DFT results

Task: estimate the transition-state theory on ωB97M-V//r²SCAN+rVV10 result for tetrakis(tert-butoxo)hafnium adsorbed on a full inhibitor layer of acetic acid (bound by AcOH + NH2* → C2H3O2* + NH3; 4.3 per nm²) on NH₂/NH-terminated amorphous Si₃N₄ (4.3 NH₂/nm², 4.3 NH/nm²) (A = 1.16 nm² per cell) (remark: not checked against measurements; crowded by its periodic images; one patch of a glass that a learned potential made; the slab has a lower form; with estimated vibrations).
Answer: Arrhenius parameter E_a of molecular desorption at 250 °C 1.02 eV, decadic logarithm of the molecular desorption rate constant in s⁻¹ at 150 °C 8.7, decadic logarithm of the molecular desorption rate constant in s⁻¹ at 250 °C 11.0 and decadic logarithm of the molecular desorption rate constant in s⁻¹ at 350 °C 12.6

Task: estimate the transition-state theory on rev-vdW-DF2//r²SCAN+rVV10 result for diethylzinc adsorbed on a full inhibitor layer of (dimethylamino)trimethylsilane (bound by SiMe3(NMe2) → SiC5H14N* + ½ H2; 2.0 per nm²) on Mo (110), bare (A = 1.54 nm² per cell) (remark: not checked against measurements; the adsorbed precursor has a lower state, perhaps behind a barrier; the inhibitors move aside, over an unknown barrier; with estimated vibrations).
Answer: Arrhenius parameter E_a of molecular desorption at 250 °C 0.80 eV, decadic logarithm of the molecular desorption rate constant in s⁻¹ at 150 °C 7.4, decadic logarithm of the molecular desorption rate constant in s⁻¹ at 250 °C 9.2 and decadic logarithm of the molecular desorption rate constant in s⁻¹ at 350 °C 10.5

Task: estimate the transition-state theory on ωB97M-V//r²SCAN+rVV10 result for bis(ethylcyclopentadienyl)ruthenium adsorbed on a full inhibitor layer of methanesulfonic acid (bound by MeSO3H + OH* → CH3SO3* + H2O; 3.4 per nm²), less one molecule per cell, on amorphous SiO2 with 4.1 OH per nm² (1.45 nm² cell) (remark: not checked against measurements; one patch of a glass that a learned potential made; the slab has a lower form; with estimated vibrations).
Answer: Arrhenius parameter E_a of molecular desorption at 250 °C 0.86 eV, decadic logarithm of the molecular desorption rate constant in s⁻¹ at 150 °C 8.0, decadic logarithm of the molecular desorption rate constant in s⁻¹ at 250 °C 10.0 and decadic logarithm of the molecular desorption rate constant in s⁻¹ at 350 °C 11.3

Q: What does transition-state theory on r²SCAN+rVV10 give for trimethylaluminium adsorbed on a full inhibitor layer of bis(dimethylamino)dimethylsilane (bound by SiMe2(NMe2)2 + H* → SiC4H12N* + C2H7N; 1.8 per nm²), less one molecule per cell, on amorphous Al₂O₃ with 7.2 OH/nm² (A = 1.11 nm² per cell) (remark: not checked against measurements; one patch of a glass that a learned potential made; the slab has a lower form; with estimated vibrations)?
A: The Arrhenius parameter E_a of molecular desorption at 250 °C is 1.77 eV, the log10 of the prefactor of molecular desorption in s⁻¹ at 250 °C is 19.5, the decadic logarithm of the molecular desorption rate constant in s⁻¹ at 150 °C is -1.6, the decadic logarithm of the molecular desorption rate constant in s⁻¹ at 250 °C is 2.5 and the decadic logarithm of the molecular desorption rate constant in s⁻¹ at 350 °C is 5.2.

Q: What does transition-state theory on rev-vdW-DF2//r²SCAN+rVV10 give for HfCl4 adsorbed on a full inhibitor layer of isopropanol (bound by iPrOH → C3H7O* + ½ H2; 3.8 per nm²), less one molecule per cell, on Ru (0001), bare (A = 1.57 nm² per cell) (remark: not checked against measurements; the inhibitors move aside, over an unknown barrier; with estimated vibrations)?
A: The Arrhenius parameter E_a of molecular desorption at 250 °C is 2.82 eV, the decadic logarithm of the molecular desorption rate constant in s⁻¹ at 150 °C is -16.7, the decadic logarithm of the molecular desorption rate constant in s⁻¹ at 250 °C is -10.2 and the decadic logarithm of the molecular desorption rate constant in s⁻¹ at 350 °C is -5.9.

Q: What does transition-state theory on optB88-vdW//r²SCAN+rVV10 give for HfI4 adsorbed on a full inhibitor layer of pyridine (bound by pyridine → C5H4N* + ½ H2; 4.7 per nm²), less one molecule per cell, on W (110), bare (A = 1.48 nm² per cell) (remark: not checked against measurements; it binds more strongly between the inhibitors; with estimated vibrations)?
A: The Arrhenius parameter E_a of molecular desorption at 250 °C is 0.91 eV, the decadic logarithm of the molecular desorption rate constant in s⁻¹ at 150 °C is 7.1, the decadic logarithm of the molecular desorption rate constant in s⁻¹ at 250 °C is 9.2 and the decadic logarithm of the molecular desorption rate constant in s⁻¹ at 350 °C is 10.6.

Q: What does transition-state theory on optB88-vdW//r²SCAN+rVV10 give for tricarbonyl(trimethylenemethane)ruthenium adsorbed on a full inhibitor layer of ethanol (bound by EtOH → C2H5O* + ½ H2; 6.7 per nm²), less one molecule per cell, on bare TiN(100) (1.78 nm² cell) (remark: not checked against measurements; with estimated vibrations)?
A: The Arrhenius parameter E_a of molecular desorption at 250 °C is 0.64 eV, the decadic logarithm of the molecular desorption rate constant in s⁻¹ at 150 °C is 9.9, the decadic logarithm of the molecular desorption rate constant in s⁻¹ at 250 °C is 11.4 and the decadic logarithm of the molecular desorption rate constant in s⁻¹ at 350 °C is 12.4.

Task: estimate the transition-state theory on optB88-vdW//r²SCAN+rVV10 result for (cyclopentadienyl)tris(dimethylamido)hafnium adsorbed on a full inhibitor layer of HCOOH (bound by HCOOH → CHO2* + ½ H2; 6.7 per nm²), less one molecule per cell, on Cu (111), bare (A = 1.48 nm² per cell) (remark: not checked against measurements; the inhibitors move aside, over an unknown barrier; with estimated vibrations).
Answer: Arrhenius parameter E_a of molecular desorption at 250 °C 1.21 eV, decadic logarithm of the molecular desorption rate constant in s⁻¹ at 150 °C 5.1, decadic logarithm of the molecular desorption rate constant in s⁻¹ at 250 °C 7.9 and decadic logarithm of the molecular desorption rate constant in s⁻¹ at 350 °C 9.7